Calculated properties

According to DFT-PBEsol, the (001) surface of ZnSnO3 (C2/m) (11.8 Å film) has a mean nearest-neighbor separation of 1.949 Å, a height difference between the highest and lowest nuclei in the film of 10.59 Å and a closest atom–atom distance of 1.873 Å.

At the DFT (LDA) level, the (100) surface of Ag2NiSn (P4/nmm) (8.3 Å film) shows a theoretical VBM–CBM gap of 0.00 eV.

According to DFT-PBE, ordered Sc₀.₅In₀.₅N (C2, monoclinic) has a formation enthalpy of -0.75 eV atom⁻¹.

According to PET-OMat-S (machine-learned potential), the (100) surface of Ti2PtNiSi2 (Pmn21) (7.4 Å film) has a surface energy γ of 2.24 J m-2.